Computed values

crystal; space group; method; ρ [g/cc]; formation energy ΔEcp relative to the most competing phases [meV atom⁻¹]; cohesion energy [eV per atom]; density of states at the Fermi energy [per eV per atom]
BaPtTe; P6_3/mmc; DFT (PBE); 8.59; 79; 4.41; 0.11